Calculated properties

Formula  Space group  System  Theory  Remark  Seebeck coefficient (1e+18 cm⁻³ doping, 300 K) [uV/K]  Seebeck coefficient (1e+19 cm⁻³ doping, 300 K) [uV/K]  Seebeck coefficient (1e+20 cm⁻³ doping, 300 K) [uV/K]  Seebeck coefficient (1e+21 cm⁻³ doping, 300 K) [uV/K]
Cu$_2$SnTe$_3$  Imm2  negative charge carriers (e⁻)  r²SCAN + spin-orbit coupling  The undoped crystal's own electrons and holes change the coefficient by 10 μV/K or more up to 10²⁰ per cm³ at 300 K, up to 10²⁰ at 600 K and up to 10²⁰ at 900 K, and the second set's often at heavier doping and lower temperature too. Those values hang on the overlap, and on giving electrons and holes the same relaxation time. r2SCAN can close a real gap. HSE06 gives these bands no gap  0  -1  -11  -38
tetragonal Rb2HgSnTe4  #121  hole carriers  HSE06 + spin-orbit coupling  -  513  322  165  48
CaIn$_2$F$_8$  C2/m  holes  HSE06 + spin-orbit coupling  The holes are so heavy that they may hop rather than move in bands, which the calculation assumes  819  621  423  227
La$_3$SnO$_6$  R-3  holes  r²SCAN + spin-orbit coupling  The holes are so heavy that they may hop rather than move in bands, which the calculation assumes  736  538  339  132
CaTi$_2$O$_5$  C2  negative charge carriers (e⁻)  HSE06 + spin-orbit coupling  -  -520  -324  -146  -42
TiSn$_2$O$_6$  P4$_2$/mnm  negative charge carriers (e⁻)  r²SCAN + spin-orbit coupling  -  -514  -318  -141  -45
InMo$_3$Se$_3$  P6$_3$/m  negative charge carriers (e⁻)  HSE06 + spin-orbit coupling  -  8  4  -30  -17
InAlSb$_2$  R3m  negative charge carriers (e⁻)  r²SCAN + spin-orbit coupling  The undoped crystal's own electrons and holes change the coefficient by 10 μV/K or more up to 10¹⁸ per cm³ at 900 K, and the second set's often at heavier doping and lower temperature too. Those values hang on the gap, and on giving electrons and holes the same relaxation time. r2SCAN usually makes a gap too narrow. HSE06 gives these bands a gap of 0.91 eV  -365  -205  -83  -33
Sr2CaS3  P-3m1  holes  r²SCAN + spin-orbit coupling  -  534  339  166  57
zirconium phosphite (Zr(HPO$_3$)$_2$)  P-3  negative charge carriers (e⁻)  r²SCAN + spin-orbit coupling  -  -545  -348  -168  -57
Y$_3$ScO$_6$  R-3  negative charge carriers (e⁻)  r²SCAN + spin-orbit coupling  -  -429  -236  -86  -82
bismuth oxytelluride (Bi$_2$O$_2$Te)  I4/mmm  negative charge carriers (e⁻)  r²SCAN + spin-orbit coupling  The undoped crystal's own electrons and holes change the coefficient by 10 μV/K or more up to 10¹⁹ per cm³ at 300 K, up to 10²⁰ at 600 K and up to 10²⁰ at 900 K, and the second set's often at heavier doping and lower temperature too. Those values, of which some even have their sign reversed, hang on the overlap, and on giving electrons and holes the same relaxation time. r2SCAN can close a real gap. HSE06 gives these bands a gap of 0.05 eV  17  6  -58  -22